Simulation summary

Crystal & Space group & System & Functional & Remark & A$_{iso}$(¹⁷⁷Hf) [MHz] & ¹⁷⁷Hf dipolar HFC A$_{dip}$ (A∥ = A$_{iso}$ + 2A_dip) [MHz] \\
\hline
monoclinic HfO$_2$ & P2$_1$/c, no. 14 & oxygen divacancy, charge -3, spin 1/2, on the O site with 4 Hf at a mean 2.20 Å and the O site with 4 Hf at a mean 2.20 Å, about Ci symmetry, nucleus: Hf with 7 O at 2.06 to 2.26 Å, 3.37 Å from the atom with the most spin, mean of 2 alike & DD-PBE0 on HSE06 geometries & hardly checked against measurements for such a metal; the orbital term is left out, and may be large; the isotropic part lacks core polarization & 11.4 & -0.18 \\